NbIrSi(210) slab (Pnma) / r2SCAN / E_vac − EF: 4.71 eV
Y3GeN2 (P63/mmc), (21-30) surface / r2SCAN / E_vac − EF: 2.51 eV
CoAl5 (I4/mcm), (100) surface, no spin / PBEsol / E_vac − EF: 4.25 eV
L12-ordered CrPt3(221) slab / r2SCAN / E_vac − EF: 5.00 eV
Ca2Pt2Ga(11-1) slab (C2/c) / r2SCAN / E_vac − EF: 3.12 eV
CaPt3Si2(101) slab (C2/m) / r2SCAN / E_vac − EF: 4.11 eV
Ni2ZnP (Pnma), (100) surface, no spin / r2SCAN / E_vac − EF: 4.44 eV
YGe2(010) slab (Cmmm) / r2SCAN / E_vac − EF: 4.64 eV
SrAu10Zn2 (Fmmm), (021) surface / r2SCAN / E_vac − EF: 4.44 eV
DyNiSi2(110) slab (Cmcm), no spin / r2SCAN / E_vac − EF: 3.30 eV
Ti3Zn2N(211) slab (P4132) / r2SCAN / E_vac − EF: 3.58 eV
Ho2Co2Ga(112) slab (Immm) / r2SCAN / E_vac − EF: 3.52 eV
YFeB2(011) slab (Pnma) / r2SCAN / E_vac − EF: 2.24 eV
Ti2IrAl3(21-30) slab (P63/mmc) / r2SCAN / E_vac − EF: 4.00 eV
Zr5S2 (C2/c), (30-1) surface / r2SCAN+rVV10 / E_vac − EF: 3.56 eV
CaZn2Si2(100) slab (C2/m) / r2SCAN+rVV10 / E_vac − EF: 4.28 eV
Pd4B(24-1) slab (C2/c) / r2SCAN / E_vac − EF: 4.96 eV
DyMnOs (Cmcm), (010) surface / r2SCAN / E_vac − EF: 3.21 eV
Li3Sr2Ge5(101) slab (Ibam) / r2SCAN / E_vac − EF: 3.51 eV
BaPt2SnSb (P21/m), (013) surface / r2SCAN / E_vac − EF: 3.59 eV
CrB-type ZrAl(111) slab (Cmcm) / r2SCAN / E_vac − EF: 4.14 eV
La3Ti2N6(107) slab (I4/mmm) / r2SCAN / E_vac − EF: 3.23 eV
HfSb(201) slab (P213) / r2SCAN / E_vac − EF: 4.08 eV
AuGeTe(0001) slab (P-3m1) / r2SCAN+D4 / E_vac − EF: 4.19 eV
Cr5B3(310) slab (I4/mcm), no spin / r2SCAN / E_vac − EF: 4.53 eV; vs expt.: Cr5B3 (I4/mcm): work function = 2.72 eV (thermionic emission)
Sc5CuIn3 (P63/mcm), (11-22) surface / r2SCAN+rVV10 / E_vac − EF: 3.81 eV
Co3B (tricobalt boride) (Pnma), (001) facet / r2SCAN / E_vac − EF: 4.74 eV
Sc2Mn3Co (Cmcm), (001) surface / r2SCAN / E_vac − EF: 3.00 eV
ordered Zr0.2Ti0.8Be(101) slab (P4/mmm) / r2SCAN / E_vac − EF: 3.98 eV
WCr2(101) slab (I4/mmm) / r2SCAN / E_vac − EF: 4.16 eV
CaCu5-type ThFe5(11-20) slab / r2SCAN / E_vac − EF: 3.71 eV
PrGa2Al2(110) slab (I4/mmm) / r2SCAN / E_vac − EF: 3.90 eV